Computed values

acetic acid adsorbed on bare α-Al2O3(0001), undissociated, 0.73 molecules/nm² | RPA@PBEsol//r²SCAN+rVV10 (remark: at best metastable, as a reacted form is lower in r2SCAN+rVV10) | adsorbate binding energy E<sub>b</sub> (more negative = stronger binding): -1.48 eV
MoO<sub>2</sub>Cl<sub>2</sub> on fluorinated anatase TiO<sub>2</sub>(101), 5.2 terminal + 5.2 bridging F per nm², undissociated, 0.86 molecules/nm² | r²SCAN+rVV10 (remark: not checked against measurements; at best metastable, as a reacted form is lower in r2SCAN+rVV10) | adsorbate binding energy E<sub>b</sub> (more negative = stronger binding): -0.45 eV
atomic Cl adsorbed on Si-terminated hexagonal MoSi2(10-11) | RPBE//rev-vdW-DF2 (remark: the same calculation in rev-vdW-DF2 missed its lab check) | adsorption energy ΔE<sub>ads</sub> (exothermic negative): -3.03 eV | reaction energy of formation from gaseous HCl and gaseous H<sub>2</sub>: -0.83 eV
CoI<sub>2</sub>* on Si-terminated CoSi<sub>2</sub>(111) | rev-vdW-DF2 (remark: this method missed its lab check) | adsorption energy ΔE<sub>ads</sub> (exothermic negative): -4.01 eV | formation energy, ΔE<sub>form</sub>, using solid Co, HI gas and H<sub>2</sub> gas as references: -2.93 eV